Relaxed structures from a DFT study of interstitial C at the coincidence interface of RhAl(110) with O-terminated α-quartz SiO2(0001)

They can include metastable forms and reference structures, such as a clean host or a free molecule. Learned potentials proposed many of the starting structures, and made any amorphous part.

A slab (Al61CO72Rh61Si30, net moment 2.5 μB), relaxed in r2SCAN with the first 38 atoms held:
225
Lattice="0 8.4245 0 -14.8926 0 0 0 0 36.87" pbc="T T F"
Si -5.125 2.963 15.341
Si -7.641 7.001 15.289
Si -2.621 7.114 15.312
Si -10.2 2.523 15.372
Si -0.187 2.791 15.373
Si -12.622 6.789 15.406
O -1.437 8.027 15.895
O -3.936 3.695 16.121
O -11.61 2.44 16.175
O -14.025 6.661 16.205
O -8.972 6.839 16.205
O -6.437 7.47 16.239
O -1.427 2.673 16.416
O -6.325 2.757 16.416
O -9.073 2.814 16.507
O -14.063 3.468 16.507
O -3.625 6.866 16.564
O -11.574 7.216 16.624
Al -0.347 7.653 17.193
Al -12.498 3.417 17.413
Al -9.851 7.687 17.483
Al -3.614 3.521 17.828
Al -6.742 3.625 17.899
Al -0.682 3.595 17.859
Al -6.664 7.776 17.946
Al -9.608 3.59 18.023
Al -3.731 7.873 18.018
Rh -2.101 1.332 18.122
Al -12.581 7.77 18.12
Rh -14.122 1.272 18.214
Rh -8.294 1.284 18.189
Rh -11.154 1.368 18.217
Rh -5.258 1.433 18.183
Rh -11.219 5.459 18.215
Rh -14.065 5.607 18.196
Rh -8.239 5.644 18.19
Rh -5.18 5.597 18.221
Rh -2.212 5.625 18.195
O -2.753 1.037 6.499
O -8.441 1.499 6.645
O -6.137 5.409 6.627
O -11.153 5.582 6.607
O -4.105 1.055 6.683
O -13.624 1.512 6.816
O -1.944 4.702 6.779
O -10.154 6.41 7.567
O -5.234 6.353 7.575
O -12.614 2.352 7.749
O -7.538 2.223 7.769
Si -8.527 0.996 8.18
Si -3.43 1.278 8.245
Si -6.11 5.149 8.223
Si -11.075 5.218 8.18
Si -2.045 4.263 8.332
Si -13.467 1.123 8.382
O -2.779 2.786 8.406
O -10.401 3.88 8.715
O -7.963 8.015 8.657
O -12.765 8.183 8.82
O -2.747 8.32 8.807
O -5.372 3.908 8.881
O -9.788 1.351 9.119
O -0.624 3.972 9.095
O -2.641 5.585 9.11
O -4.754 1.387 9.221
O -7.346 5.525 9.182
O -12.264 5.623 9.19
O -14.658 1.445 9.415
Si -10.3 2.714 9.815
Si -7.878 6.905 9.822
Si -2.874 7.041 9.807
Si -12.75 6.986 9.907
Si -5.294 2.707 9.957
Si -0.334 2.788 10.14
O -11.738 2.402 10.496
O -9.326 6.581 10.476
O -14.213 6.782 10.521
O -4.343 6.965 10.496
O -6.757 2.419 10.594
O -1.681 2.393 10.93
O -9.271 3.176 10.968
O -1.807 7.322 11.014
O -6.886 7.451 10.973
O -4.26 3.163 11.121
O -11.749 7.338 11.129
O -14.118 3.272 11.211
Si -5.421 7.315 11.644
Si -12.656 2.884 11.743
Si -7.829 2.985 11.664
Si -10.258 7.103 11.69
Si -0.36 7.159 11.691
Si -2.863 2.932 11.886
O -9.689 0.086 12.223
O -7.355 4.411 12.238
O -5.077 0.289 12.391
O -12.023 4.199 12.415
O -14.748 0.05 12.514
O -2.445 4.348 12.542
O -12.723 1.697 12.84
O -0.383 5.97 12.783
O -5.463 6.132 12.752
O -7.978 1.952 12.901
O -10.267 6.045 12.926
O -3.007 1.812 13.031
Si -8.833 0.704 13.44
Si -6.4 4.995 13.406
Si -13.698 0.651 13.589
Si -4.081 0.746 13.585
Si -11.13 4.848 13.581
Si -1.36 4.96 13.559
O -5.506 3.806 14.016
O -0.426 3.776 14.144
O -3.324 7.84 14.069
O -7.842 8.046 14.074
O -10.204 3.737 14.289
O -12.767 7.931 14.273
O -9.878 1.15 14.602
O -7.311 5.573 14.606
O -12.121 5.423 14.739
O -14.468 1.421 14.796
O -4.812 1.446 14.835
O -2.078 5.683 14.8
Al -0.718 1.443 20.144
Al -6.706 1.459 20.13
Al -3.684 1.471 20.079
Rh -2.197 3.542 20.122
Rh -14.127 3.568 20.14
Al -6.684 5.681 20.121
Al -3.688 5.668 20.148
Al -0.728 5.674 20.114
Al -9.662 1.449 20.168
Al -12.639 1.463 20.167
Rh -11.145 3.546 20.186
Rh -8.15 3.574 20.153
Rh -5.182 3.569 20.156
Al -12.634 5.651 20.19
Al -9.666 5.677 20.159
Rh -14.135 7.745 20.195
Rh -11.121 7.768 20.185
Rh -8.164 7.779 20.18
Rh -5.185 7.796 20.159
Rh -2.22 7.801 20.174
Al -12.637 3.562 22.229
Al -9.659 3.568 22.222
Al -6.664 3.572 22.217
Al -3.694 3.567 22.206
Al -0.711 3.567 22.202
Al -12.633 7.777 22.221
Al -9.638 7.78 22.241
Al -6.686 7.788 22.214
Al -3.688 7.792 22.212
Al -0.727 7.779 22.232
Rh -14.123 1.458 22.267
Rh -11.146 1.461 22.289
Rh -8.166 1.48 22.267
Rh -5.18 1.466 22.252
Rh -2.209 1.482 22.27
Rh -14.129 5.674 22.28
Rh -11.141 5.677 22.278
Rh -8.16 5.672 22.267
Rh -5.186 5.69 22.255
Rh -2.205 5.669 22.256
Al -6.673 1.473 24.344
Rh -14.119 3.579 24.347
Rh -8.166 3.576 24.345
Rh -5.192 3.579 24.326
Al -6.683 5.682 24.346
Al -3.701 5.68 24.342
Rh -11.138 7.787 24.349
Rh -8.162 7.794 24.346
Rh -5.191 7.791 24.339
Rh -2.211 7.788 24.349
Al -12.642 1.469 24.378
Al -9.652 1.472 24.365
Al -3.688 1.476 24.367
Al -0.719 1.473 24.357
Rh -11.137 3.579 24.352
Rh -2.205 3.587 24.351
Al -12.629 5.68 24.357
Al -9.645 5.68 24.361
Al -0.718 5.679 24.365
Rh -14.122 7.786 24.353
Rh -14.124 1.478 26.447
Rh -11.136 1.473 26.428
Rh -8.162 1.47 26.418
Rh -5.198 1.497 26.417
Al -3.728 3.573 26.45
Rh -14.101 5.688 26.43
Rh -11.134 5.682 26.425
Rh -8.164 5.684 26.419
Rh -5.202 5.656 26.407
Rh -2.222 5.678 26.433
Al -3.731 7.799 26.44
Rh -2.191 1.486 26.455
Al -12.607 3.575 26.471
Al -9.642 3.577 26.488
Al -6.699 3.577 26.477
Al -0.697 3.558 26.473
Al -12.604 7.801 26.456
Al -9.651 7.789 26.485
Al -6.684 7.789 26.471
Al -0.714 7.806 26.454
Rh -5.204 7.792 28.445
Al -3.671 1.388 28.535
Rh -11.131 3.56 28.483
Rh -8.149 3.572 28.487
Rh -2.26 3.629 28.523
Rh -14.107 3.656 28.523
Al -0.705 5.62 28.546
Rh -14.149 7.661 28.535
Rh -2.165 7.668 28.527
Rh -11.159 7.798 28.48
Rh -8.161 7.786 28.475
Al -12.697 1.471 28.608
Al -9.637 1.458 28.633
Rh -5.17 3.56 28.565
Al -9.644 5.686 28.633
Al -3.783 5.732 28.569
Al -6.684 1.463 28.669
Al -12.564 5.662 28.666
Al -6.685 5.681 28.662
Rh -0.692 1.455 28.976
C -0.711 8.186 29.688
Al -0.719 3.365 30.425
Al -3.743 3.572 30.491

A slab (Al61O72Rh61Si30, net moment 0.1 μB), relaxed in r2SCAN with the first 38 atoms held:
224
Lattice="0 8.4245 0 -14.8926 0 0 0 0 36.87" pbc="T T F"
Si -5.125 2.963 15.341
Si -7.641 7.001 15.289
Si -2.621 7.114 15.312
Si -10.2 2.523 15.372
Si -0.187 2.791 15.373
Si -12.622 6.789 15.406
O -1.437 8.027 15.895
O -3.936 3.695 16.121
O -11.61 2.44 16.175
O -14.025 6.661 16.205
O -8.972 6.839 16.205
O -6.437 7.47 16.239
O -1.427 2.673 16.416
O -6.325 2.757 16.416
O -9.073 2.814 16.507
O -14.063 3.468 16.507
O -3.625 6.866 16.564
O -11.574 7.216 16.624
Al -0.347 7.653 17.193
Al -12.498 3.417 17.413
Al -9.851 7.687 17.483
Al -3.614 3.521 17.828
Al -6.742 3.625 17.899
Al -0.682 3.595 17.859
Al -6.664 7.776 17.946
Al -9.608 3.59 18.023
Al -3.731 7.873 18.018
Rh -2.101 1.332 18.122
Al -12.581 7.77 18.12
Rh -14.122 1.272 18.214
Rh -8.294 1.284 18.189
Rh -11.154 1.368 18.217
Rh -5.258 1.433 18.183
Rh -11.219 5.459 18.215
Rh -14.065 5.607 18.196
Rh -8.239 5.644 18.19
Rh -5.18 5.597 18.221
Rh -2.212 5.625 18.195
O -2.75 1.035 6.498
O -8.438 1.5 6.646
O -6.141 5.403 6.626
O -11.155 5.581 6.606
O -4.103 1.059 6.682
O -13.623 1.512 6.816
O -1.944 4.703 6.778
O -10.154 6.409 7.566
O -5.237 6.35 7.57
O -12.613 2.353 7.749
O -7.536 2.224 7.771
Si -8.527 0.997 8.18
Si -3.43 1.28 8.244
Si -6.112 5.147 8.222
Si -11.075 5.219 8.18
Si -2.045 4.264 8.331
Si -13.467 1.123 8.382
O -2.78 2.787 8.406
O -10.401 3.881 8.716
O -7.964 8.015 8.657
O -12.764 8.184 8.821
O -2.748 8.322 8.807
O -5.372 3.91 8.884
O -9.788 1.351 9.118
O -0.625 3.973 9.095
O -2.641 5.586 9.109
O -4.756 1.387 9.219
O -7.348 5.525 9.182
O -12.264 5.624 9.19
O -14.658 1.446 9.415
Si -10.3 2.715 9.815
Si -7.879 6.905 9.822
Si -2.874 7.042 9.807
Si -12.75 6.986 9.907
Si -5.294 2.706 9.957
Si -0.333 2.789 10.14
O -11.738 2.401 10.496
O -9.327 6.581 10.476
O -14.213 6.782 10.521
O -4.344 6.966 10.496
O -6.757 2.419 10.595
O -1.68 2.394 10.93
O -9.271 3.175 10.969
O -1.808 7.323 11.013
O -6.887 7.451 10.973
O -4.26 3.161 11.121
O -11.75 7.338 11.13
O -14.117 3.274 11.21
Si -5.421 7.315 11.644
Si -12.655 2.884 11.743
Si -7.829 2.985 11.665
Si -10.259 7.104 11.69
Si -0.361 7.159 11.69
Si -2.863 2.931 11.886
O -9.689 0.086 12.223
O -7.355 4.411 12.238
O -5.078 0.289 12.392
O -12.022 4.199 12.415
O -14.748 0.049 12.514
O -2.446 4.347 12.542
O -12.723 1.698 12.84
O -0.384 5.97 12.782
O -5.463 6.131 12.751
O -7.978 1.952 12.901
O -10.267 6.045 12.927
O -3.006 1.81 13.031
Si -8.834 0.705 13.44
Si -6.4 4.995 13.406
Si -13.698 0.651 13.589
Si -4.081 0.746 13.585
Si -11.129 4.848 13.581
Si -1.36 4.96 13.559
O -5.506 3.806 14.016
O -0.426 3.776 14.144
O -3.325 7.839 14.069
O -7.843 8.046 14.074
O -10.203 3.737 14.289
O -12.767 7.931 14.273
O -9.878 1.15 14.603
O -7.311 5.573 14.606
O -12.121 5.423 14.739
O -14.468 1.421 14.796
O -4.812 1.446 14.835
O -2.077 5.683 14.8
Al -0.718 1.441 20.142
Al -6.707 1.459 20.133
Al -3.686 1.47 20.08
Rh -2.199 3.54 20.116
Rh -14.126 3.567 20.133
Al -6.684 5.682 20.123
Al -3.691 5.668 20.149
Al -0.728 5.674 20.112
Al -9.659 1.449 20.17
Al -12.637 1.462 20.166
Rh -11.141 3.545 20.185
Rh -8.149 3.574 20.156
Rh -5.185 3.57 20.156
Al -12.632 5.651 20.189
Al -9.664 5.678 20.16
Rh -14.134 7.743 20.19
Rh -11.118 7.768 20.185
Rh -8.162 7.78 20.186
Rh -5.187 7.797 20.161
Rh -2.222 7.8 20.172
Al -12.636 3.562 22.223
Al -9.658 3.569 22.226
Al -6.663 3.573 22.223
Al -3.695 3.566 22.204
Al -0.712 3.565 22.194
Rh -2.207 5.669 22.248
Al -12.633 7.777 22.221
Al -9.639 7.781 22.249
Al -6.683 7.788 22.224
Al -3.689 7.791 22.216
Al -0.728 7.777 22.228
Rh -14.122 1.454 22.255
Rh -11.144 1.462 22.288
Rh -8.165 1.482 22.274
Rh -5.182 1.466 22.255
Rh -2.211 1.477 22.261
Rh -14.129 5.674 22.268
Rh -11.138 5.677 22.277
Rh -8.159 5.673 22.273
Rh -5.187 5.69 22.259
Al -0.718 1.471 24.349
Rh -14.117 3.574 24.319
Rh -5.191 3.58 24.333
Rh -2.209 3.58 24.327
Al -3.698 5.68 24.344
Rh -14.124 7.785 24.342
Rh -2.21 7.787 24.346
Al -12.639 1.467 24.371
Al -9.658 1.472 24.375
Al -6.668 1.474 24.357
Al -3.69 1.474 24.366
Rh -11.138 3.581 24.352
Rh -8.166 3.579 24.351
Al -12.632 5.681 24.352
Al -9.648 5.684 24.367
Al -6.68 5.685 24.356
Al -0.719 5.676 24.353
Rh -11.142 7.787 24.355
Rh -8.161 7.797 24.355
Rh -5.186 7.792 24.352
Rh -14.126 1.49 26.417
Rh -11.146 1.474 26.434
Rh -8.163 1.475 26.425
Rh -5.189 1.5 26.432
Rh -2.186 1.501 26.435
Rh -14.107 5.666 26.395
Rh -11.14 5.687 26.424
Rh -8.166 5.688 26.426
Rh -5.195 5.66 26.417
Rh -2.215 5.65 26.406
Al -12.618 3.574 26.465
Al -9.655 3.58 26.493
Al -6.696 3.581 26.479
Al -3.715 3.572 26.456
Al -0.695 3.562 26.459
Al -12.635 7.792 26.477
Al -9.657 7.793 26.492
Al -6.679 7.793 26.483
Al -3.698 7.792 26.467
Al -0.708 7.801 26.47
Rh -14.105 7.696 28.446
Rh -2.197 7.699 28.436
Rh -11.153 3.568 28.481
Rh -8.158 3.58 28.49
Rh -14.127 3.675 28.497
Rh -2.235 3.65 28.523
Rh -11.154 7.808 28.483
Rh -8.164 7.795 28.482
Rh -5.207 7.807 28.456
Al -3.602 1.384 28.569
Al -12.775 1.471 28.648
Al -9.657 1.468 28.626
Rh -5.173 3.573 28.562
Al -9.667 5.696 28.629
Al -0.698 5.708 28.582
Al -3.739 5.766 28.561
Al -6.679 1.472 28.656
Al -12.602 5.686 28.656
Al -6.679 5.693 28.65
Rh -0.694 1.413 28.825
Al -0.677 3.152 30.397
Al -3.719 3.603 30.437
